Calculated properties

## Si3Ge2Sn (P3m1), neutral Ge vacancy (site 1 of 2), 24-atom cell, from the pure elements
DFT (PBEsol) results
formation energy E_f: 2.31 eV

## PbGe2SeTe2 (#156), neutral vacant tellurium site (Va_Te) (6-fold site), 24 atoms per supercell, pure elements as reference
rev-vdW-DF2 results
formation energy E_f: 2.34 eV

## scheelite-type CaSeO4, neutral vacant selenium site (Va_Se), 24 atoms per supercell, pure elements as reference
DFT (PBEsol) results
formation energy E_f: 6.29 eV

## BaLiAgGeSe4 (#82), neutral vacant lithium site (Va_Li), 32 atoms per supercell, pure elements as reference
DFT (r2SCAN) results
formation energy E_f: 2.56 eV